Computed values

When copper on the scandium site in L12 scandium trialuminide [Pm-3m, no. 221] is calculated with PBEsol (remark: not checked against measurements), the V_rel is -3.3 Å3, the (dE_f/dε_∥)_min over orientations, (001) biaxial strain, tension positive is 24 meV/%, the largest (most positive or least negative) strain derivative of the formation energy among defect orientations, (001) biaxial tension is 42 meV/%, the dE_f/dε for uniaxial stress ∥ [100] (ε > 0 in tension, min. over orientations) is 3 meV/% and the highest slope of formation energy vs. tensile strain among defect orientations, uniaxial stress along [100] is 17 meV/%.
We ran DD-r2SCAN on Y on Hf's site in HfZrO4 [Pc] (an ordered alloy, in its lowest form at each charge) (remark: not checked against measurements) and found that its charge-state -1 relaxation volume, Fermi level pinned to the valence band edge is 7.4 Å3, its V_rel (q = -1, EF = CBM) is 5.2 Å3, its strain derivative of the defect formation energy, dE_f/dε, for biaxial tension in the (001) plane, q = -1, EF at the VBM is -134 meV/% and its dE_f/dε (uniaxial stress ∥ [100], tensile ε > 0, q = -1, EF = E_VBM) is -15 meV/%.
When F substituting for Si in an off-center position in TiSi (titanium monosilicide) [Pnma, no. 62] is calculated with r2SCAN, the relaxation volume in a 192-site supercell is 0.2 Å3, the shortest defect–Ti distance is 1.95 angstrom, the off-center displacement of the F defect atom is 0.89 angstrom and the Bader charge of the F defect atom is -0.85 e.
We ran r2SCAN on interstitial Zr in hexagonal La2O3 [P-3m1] (in the lowest form on its migration path) (remark: not checked against measurements) and found that its charge-state +4 relaxation volume, Fermi level pinned to the valence band edge is 40.7 Å3 and its V_rel (q = +4, EF = CBM) is 41.9 Å3.
We ran RPBE on the tungsten–vacancy pair in hexagonal close-packed ruthenium metal (ground-state configuration along the migration path) (remark: a rival form or path lies close; the same calculation in PBEsol missed its lab check) and found that its V_rel is -1.9 Å3.
We ran DD-r2SCAN on an aluminum-site vacancy complexed with hydrogen in an interstitial position in 2H-aluminium nitride (charge-state-specific ground-state geometry) (remark: the spin is unsure; not checked against measurements) and found that its relaxation volume in charge state 0 is 3.9 Å3, its rate of change of formation energy with (001) in-plane biaxial tensile strain at charge 0 is -78 meV/%, its dE_f/dε for uniaxial stress ∥ [100] (ε > 0 in tension, q = 0, min. over orientations) is -32 meV/% and its maximum ∂E_form/∂ε over orientations, uniaxial tension along [100] with lateral relaxation, charge state 0 is -19 meV/%.
When a vacancy of Co in hcp Co [P63/mmc] (in the lowest form on its migration path) is calculated with PBEsol (remark: the same calculation in RPBE missed its lab check), the V_rel is -3.2 Å3.
When rhodium on the indium site in cubic indium sesquioxide (charge-state-specific ground-state geometry) is calculated with r2SCAN (remark: not checked against measurements), the relaxation volume in charge state 0 is -6.3 Å3, the rate of change of formation energy with (001) in-plane biaxial tensile strain at charge 0 is 66 meV/%, the dE_f/dε for uniaxial stress ∥ [110] (ε > 0 in tension, q = 0, min. over orientations) is 18 meV/% and the maximum ∂E_form/∂ε over orientations, uniaxial tension along [110] with lateral relaxation, charge state 0 is 26 meV/%.